| Formula | Symmetry | Functional | Elastic modulus c11 [GPa] | Elastic modulus c12 [GPa] | Elastic modulus c44 [GPa] |
|---|---|---|---|---|---|
| Cd₄Te₃Se | P4̄3m, No. 215 | r²SCAN+rVV10 | 55.8 | 39.8 | 19.5 |